Compound	Symmetry	Method	Result
C22H18CuN2O18Yb2	P-1	r2SCAN+rVV10	elastic constant (C24) 1.3 GPa; elastic constant (C25) 2.5 GPa; elastic constant (C26) 0.0 GPa; elastic constant (C34) 0.0 GPa; elastic constant (C35) 7.2 GPa; elastic constant (C36) 4.2 GPa
CrNb2O6	P42/mnm	r2SCAN+U	elastic constant (C11) 310 GPa; elastic constant (C12) 210 GPa; elastic constant (C13) 173 GPa; elastic constant (C33) 412 GPa; elastic constant (C44) 110 GPa; elastic constant (C66) 230 GPa
Sc3Ru2Zn	P4/mmm	r2SCAN	elastic constant (C11) 211 GPa; elastic constant (C12) 79.2 GPa; elastic constant (C13) 79.5 GPa; elastic constant (C33) 156 GPa; elastic constant (C44) 49.5 GPa; elastic constant (C66) 50.9 GPa
YV6Sn6	P6/mmm	r2SCAN	elastic constant (C11) 252 GPa; elastic constant (C12) 74.3 GPa; elastic constant (C13) 59.4 GPa; elastic constant (C33) 270 GPa; elastic constant (C44) 80.5 GPa
GaGeS	R-3m	r2SCAN+rVV10	elastic constant (C11) 124 GPa; elastic constant (C12) 34.8 GPa; elastic constant (C13) 15.2 GPa; elastic constant (C33) 47.2 GPa; elastic constant (C44) 15.0 GPa; elastic constant (C14) -1.5 GPa
4H-SrMnO3	-	r2SCAN+U	elastic constant (C11) 257 GPa; elastic constant (C12) 80.5 GPa; elastic constant (C13) 68.8 GPa; elastic constant (C33) 314 GPa; elastic constant (C44) 63.5 GPa
Zr3TaC4	Cmmm	r2SCAN	elastic constant (C11) 513 GPa; elastic constant (C12) 116 GPa; elastic constant (C13) 140 GPa; elastic constant (C22) 547 GPa; elastic constant (C23) 115 GPa; elastic constant (C33) 512 GPa
La2MgPd3Zn4	P-4m2	r2SCAN	elastic constant (C11) 102 GPa; elastic constant (C12) 68.9 GPa; elastic constant (C13) 74.0 GPa; elastic constant (C33) 121 GPa; elastic constant (C44) 33.1 GPa; elastic constant (C66) 20.5 GPa
Sc2HfAg	P4/mmm	r2SCAN	elastic constant (C11) 144 GPa; elastic constant (C12) 33.3 GPa; elastic constant (C13) 64.1 GPa; elastic constant (C33) 113 GPa; elastic constant (C44) 50.4 GPa; elastic constant (C66) 22.9 GPa
Pd6Au5Bi	Immm	r2SCAN	elastic constant (C44) 65.2 GPa; elastic constant (C55) 34.7 GPa; elastic constant (C66) 63.1 GPa
Bi2Ge3Te6	R-3m	r2SCAN+rVV10	elastic constant (C11) 87.6 GPa; elastic constant (C12) 17.6 GPa; elastic constant (C13) 22.0 GPa; elastic constant (C33) 47.8 GPa; elastic constant (C44) 27.0 GPa; elastic constant (C14) -12.2 GPa
Li3GaSiO5	Pna21	r2SCAN	elastic constant (C44) 57.9 GPa; elastic constant (C55) 51.9 GPa; elastic constant (C66) 49.7 GPa
La3IrSi2	Pnma	r2SCAN	elastic constant (C11) 102 GPa; elastic constant (C12) 43.0 GPa; elastic constant (C13) 45.3 GPa; elastic constant (C22) 114 GPa; elastic constant (C23) 53.8 GPa; elastic constant (C33) 67.8 GPa
LaNb2Al4	I4/mmm	r2SCAN	elastic constant (C11) 196 GPa; elastic constant (C12) 73.8 GPa; elastic constant (C13) 65.5 GPa; elastic constant (C33) 151 GPa; elastic constant (C44) 43.9 GPa; elastic constant (C66) 95.4 GPa
BaPt(CN)4·4H2O	C2/c	r2SCAN+rVV10	elastic constant (C11) 53.1 GPa; elastic constant (C12) 26.4 GPa; elastic constant (C13) 21.2 GPa; elastic constant (C22) 56.6 GPa; elastic constant (C23) 18.6 GPa; elastic constant (C33) 39.3 GPa
Sr2Pd3Si5	Ibam	r2SCAN	elastic constant (C44) 70.8 GPa; elastic constant (C55) 48.5 GPa; elastic constant (C66) 60.0 GPa
Y5SnBi4	I4/m	r2SCAN+rVV10	elastic constant (C11) 127 GPa; elastic constant (C12) 34.6 GPa; elastic constant (C13) 18.7 GPa; elastic constant (C33) 144 GPa; elastic constant (C44) 16.8 GPa; elastic constant (C66) 33.5 GPa
Lu(CH3ON)2(HCO2)3	C2	r2SCAN	elastic constant (C44) 14.7 GPa; elastic constant (C55) 12.6 GPa; elastic constant (C66) 24.0 GPa; elastic constant (C15) 0.8 GPa; elastic constant (C25) -0.3 GPa; elastic constant (C35) -1.4 GPa
MnCoB3	Cmcm	r2SCAN	elastic constant (C44) 196 GPa; elastic constant (C55) 141 GPa; elastic constant (C66) 160 GPa
Ba8GaN2	C2/m	r2SCAN+rVV10	elastic constant (C11) 7.6 GPa; elastic constant (C12) 6.9 GPa; elastic constant (C13) 2.5 GPa; elastic constant (C22) 9.2 GPa; elastic constant (C23) 5.4 GPa; elastic constant (C33) 8.8 GPa
Sr3Ni2O5	Immm	r2SCAN+U	elastic constant (C11) 185 GPa; elastic constant (C12) 61.2 GPa; elastic constant (C13) 61.4 GPa; elastic constant (C22) 296 GPa; elastic constant (C23) 65.2 GPa; elastic constant (C33) 267 GPa
NiSb2O6	P42/mnm	r2SCAN+U	elastic constant (C11) 260 GPa; elastic constant (C12) 169 GPa; elastic constant (C13) 138 GPa; elastic constant (C33) 432 GPa; elastic constant (C44) 102 GPa; elastic constant (C66) 199 GPa
C10H6Cl6HgN2	P-4b2	r2SCAN+rVV10	elastic constant (C11) 19.5 GPa; elastic constant (C12) 13.6 GPa; elastic constant (C13) 9.2 GPa; elastic constant (C33) 23.5 GPa; elastic constant (C44) 1.2 GPa; elastic constant (C66) 11.0 GPa
paramontroseite VO2	Pnma	r2SCAN+U	elastic constant (C44) 60.0 GPa; elastic constant (C55) 54.1 GPa; elastic constant (C66) 139 GPa